{"compound": "rhombohedral Li4Sc3US8", "space_group": "R-3m, no. 166", "method": "DFT-r2SCAN", "states at Fermi level with spin-orbit coupling [per eV per atom]": 0.12}
{"compound": "tetragonal TaSn2", "space_group": "I4/mcm, no. 140", "method": "DFT-r2SCAN", "colour CIELAB (L*)": 75, "colour CIELAB (a*)": 2, "colour CIELAB (b*)": -1, "colour CIELAB (C*)": 2}
{"compound": "orthorhombic Sr11CaSb9", "space_group": "Iba2, no. 45", "system": "Sb-121 Moessbauer spectrometry", "method": "r2SCAN+rVV10", "mean isomer shift against InSb [mm/s]": 0.97}
{"compound": "Na3In2(PO4)3", "space_group": "C2/c", "method": "DFT-HSE06", "computed band gap [eV]": 5.37}
{"compound": "hexagonal Zr4InGeN2", "space_group": "P-6m2, no. 187", "method": "DFT-r2SCAN", "mean Bader charge (Zr) [e]": 1.54, "mean Bader charge (In) [e]": -0.96, "mean Bader charge (Ge) [e]": -1.22, "mean Bader charge (N) [e]": -1.98}
{"compound": "orthorhombic Ti4Mn3Ru", "space_group": "Pmmm, no. 47", "method": "DFT-r2SCAN", "volume [Å³ per atom]": 14.0}
{"compound": "trigonal Rb2Sn2SbP", "space_group": "P3m1, no. 156", "method": "r2SCAN shifted to the HSE06 gap+SOC", "computed onset above band gap [eV]": 0.27, "onset of direct absorption at 10 per μm [eV]": 2.07, "direct absorption at 589 nm [per μm]": 11, "efficiency of an ideal solar cell 0.5 μm thick by direct absorption [%]": 7.9}
{"compound": "KPu4Cl12", "space_group": "Im-3", "method": "r2SCAN+U", "formation energy [eV per atom]": -2.38}
{"compound": "cubic MgIrCuSn", "space_group": "F-43m, no. 216", "method": "DFT-r2SCAN", "permittivity at 633 nm (ε1)": 0.60, "permittivity at 633 nm (ε2)": 7.3}
{"compound": "CdCrO4", "space_group": "Cmcm", "method": "DFT-r2SCAN", "gap slope with pressure [meV/GPa]": -26.0, "computed gap slope with log volume [eV]": 1.37, "computed least direct gap slope with log volume [eV]": 1.37, "hydrostatic bulk modulus [GPa]": 52.6}
{"compound": "triclinic SrVF6", "space_group": "P-1, no. 2", "method": "r2SCAN+U", "elastic constant (C44) [GPa]": 31.1, "elastic constant (C55) [GPa]": 32.4, "elastic constant (C66) [GPa]": 24.8, "elastic constant (C14) [GPa]": 4.2, "elastic constant (C15) [GPa]": -2.4, "elastic constant (C16) [GPa]": -1.5}
{"compound": "monoclinic Mg17AgAl11", "space_group": "Cm, no. 8", "method": "DFT-r2SCAN", "states at the Fermi level [per eV per atom]": 0.32}
{"compound": "trigonal Mg2PbBi2", "space_group": "P-3m1, no. 164", "method": "r2SCAN+rVV10 shifted to the HSE06 gap", "computed onset above band gap [eV]": 0.26, "onset of direct absorption at 10 per μm [eV]": 1.17, "direct absorption at 589 nm [per μm]": 130, "efficiency of an ideal solar cell 0.5 μm thick by direct absorption [%]": 18.6}
{"compound": "orthorhombic LaGd3O4Br4", "space_group": "Amm2, no. 38", "method": "r2SCAN+rVV10", "magnetic moment [μB per atom]": 0.00}
{"compound": "triclinic vanadium oxydifluoride (VOF2)", "space_group": "P1, no. 1", "method": "r2SCAN+U", "energy above hull [meV/atom]": 26, "density [g/cm³]": 3.50, "measured": "VOF2 (phase not stated): density 3.396 g/cm³ (293 K, pycnometry)"}
{"compound": "monoclinic K2NpSbTe4", "space_group": "P2/m, no. 10", "method": "r2SCAN+rVV10", "hole mass (along b) [m_e]": 2.6, "hole mass (at 3° from c) [m_e]": 4.8, "hole mass (at 3° from the normal to the bc plane) [m_e]": 43}